LaGdNi4In2 (space group Pmm2) was studied in r2SCAN meta-GGA, where its resistivity times mean free path along worst axis equals 22.0 ×10⁻¹⁶ Ω m² and its spin polarisation of current equals -8 %.
Sn3Pt4MgLa2 (space group #115) was studied in r2SCAN meta-GGA, where its resistivity times mean free path along worst axis equals 44.8 ×10⁻¹⁶ Ω m².